Calculated properties

Within DFT-r2SCAN, ZrNiIrAl [F-43m] is found to have a Ni spin moment magnitude (with SOC) of 0.73 μ_B. HfCo6Ga6 [Immm] was studied in DFT-r2SCAN, where its Co spin moment magnitude (with SOC) equals 1.66 μ_B. the rubidium zinc neptunium chloride RbZn2NpCl8 [R-3] was studied in r2SCAN+U, where its Np spin moment magnitude (with SOC) equals 3.59 μ_B and its spin contribution to the total magnetic moment with SOC equals 3.88 μB per formula unit. Mn3RhPt4 [Cmmm] was studied in DFT-r2SCAN, where its Mn spin moment magnitude (with SOC) equals 3.97 μ_B, its Rh spin moment magnitude (with SOC) equals 0.45 μ_B and its spin contribution to the total magnetic moment with SOC equals 4.58 μB per formula unit. CaFeCmHfO6 [F-43m] was studied in r2SCAN+U, where its Fe spin moment magnitude (with SOC) equals 3.98 μ_B and its abs(m_s) on Cm (SOC) equals 6.60 μ_B. Within DFT-r2SCAN, V4Rh4Pt5 [I4/m] is found to have a V spin moment magnitude (with SOC) of 0.87 μ_B. the Ca-La-Ni-Pt compound CaLa2Ni6Pt3 [R-3m] was studied in DFT-r2SCAN, where its Ni spin moment magnitude (with SOC) equals 0.33 μ_B and its spin contribution to the total magnetic moment with SOC equals 1.81 μB per formula unit. the Ta-Mn-Fe compound Ta4Mn3Fe [Pmmm] was studied in DFT-r2SCAN, where its Fe spin moment magnitude (with SOC) equals 1.44 μ_B and its spin contribution to the total magnetic moment with SOC equals 0.91 μB per formula unit. Within r2SCAN+rVV10, the cesium silver protactinium selenide Cs2Ag2PaSe4 [C2/m] is found to have a Pa spin moment magnitude (with SOC) of 0.91 μ_B. Within r2SCAN+rVV10, the rubidium sodium plutonium chloride Rb2NaPuCl6 [P2_1/c] is found to have a Pu spin moment magnitude (with SOC) of 4.54 μ_B and a spin contribution to the total magnetic moment with SOC of 4.86 μB per formula unit. Within r2SCAN+rVV10, Li2BiNpTe4 [P2/m] is found to have a Np spin moment magnitude (with SOC) of 3.69 μ_B. Within r2SCAN+rVV10, Ag3OsBr2Cl6 [C2/m] is found to have an Os spin moment magnitude (with SOC) of 1.19 μ_B. the Mn-Pd-Au compound MnPdAu [Cm] was studied in DFT-r2SCAN, where its Mn spin moment magnitude (with SOC) equals 4.15 μ_B. the rubidium strontium osmium oxide Rb2SrOs2O7 [I4/mmm] was studied in DFT-r2SCAN, where its Os spin moment magnitude (with SOC) equals 0.98 μ_B. L12 Pt3Pu was studied in DFT-r2SCAN, where its Pu spin moment magnitude (with SOC) equals 4.01 μ_B and its spin contribution to the total magnetic moment with SOC equals 4.22 μB per formula unit. the cadmium neptunium titanium oxide CdNpTiO6 [P-31c] was studied in r2SCAN+U, where its Np spin moment magnitude (with SOC) equals 0.96 μ_B and its spin contribution to the total magnetic moment with SOC equals 0.93 μB per formula unit.